DFT results

| Formula | System | Theory | Result |
|---|---|---|---|
| solid Ni(C10H20N3S2)2 (C10H20N3S2 has SMILES CCN(CC)C(=S)N=C([S-])N(CC)CC) | molecular crystal, sp. gr. P-1, Z(primitive) = 2 | rev-vdW-DF2 | mean Ni-S bond length 2.162 Å; shortest intermolecular H-H contact 2.00 Å; shortest intermolecular S-H contact 2.81 Å; shortest intermolecular C-H contact 2.71 Å; shortest intermolecular Ni-C contact 3.84 Å |
| solid Ni(S2CNEt2)2 | molecular crystal, sp. gr. P21/c, Z(primitive) = 2 | rev-vdW-DF2 | mean Ni-S bond length 2.199 Å; shortest intermolecular S-H contact 2.83 Å; shortest intermolecular C-H contact 2.72 Å; shortest intermolecular S-S contact 3.71 Å; shortest intermolecular Ni-C contact 3.47 Å |
| solid Ni(C8H16N3S2)2 (C8H16N3S2 has SMILES CCN(CC)C([S-])=NC(=S)N(C)C) | molecular crystal, sp. gr. P21/c, Z(primitive) = 2 | rev-vdW-DF2 | mean Ni-S bond length 2.174 Å; shortest intermolecular C-H contact 2.71 Å; shortest intermolecular H-H contact 2.20 Å; shortest intermolecular N-H contact 2.68 Å; shortest intermolecular Ni-C contact 3.60 Å |
| solid Ni(C12H28NP2STe)2 (C12H28NP2STe has SMILES CC(C)P(=S)(N=P([Te-])(C(C)C)C(C)C)C(C)C) | molecular crystal, space group P-1, 1 formula unit per primitive cell | rev-vdW-DF2 | mean Ni-S bond length 2.210 Å; mean Ni-Te bond length 2.509 Å; shortest intermolecular C-H contact 2.67 Å; shortest intermolecular H-H contact 2.22 Å; shortest intermolecular S-H contact 2.96 Å |